First-principles data

DFT-r2SCAN gives Co-site Cu (Cu$_\text{Co}$) in cubic CoNiAs (space group F-43m, cubic) (1 out of 8) (remark: doubtful) a density of states within about 0.4 eV of the Fermi level of 0.555 states/eV per atom, a spin polarisation near the Fermi level of 25.33 %, a net spin moment of the cell of 5.205 μB and a largest spin moment on one atom of 1.204 μB.
DFT-HSE06 predicts that a neutral S vacancy (site 2 of 2) in Ta6CoC3S6 (space group C2/m) (32-atom cell, from the pure elements) (remark: doubtful: it includes the strain energy of another functional's geometry) has a formation energy of 2.6 eV.
DFT-HSE06 predicts that a neutral Rh-site vacancy (v$_\text{Rh}$) (site 3 of 3) in orthorhombic V$_{3}$Rh$_{5}$ (space group Amm2, orthorhombic) (cell size N$_{atoms}$ = 32) has a density of states within about 0.4 eV of the Fermi level of 0.711 states/eV per atom.
r²SCAN+D3(BJ) predicts that rhombohedral ScAlCl$_{6}$ (space group R3, rhombohedral) has a volume of 24 Å³ per atom.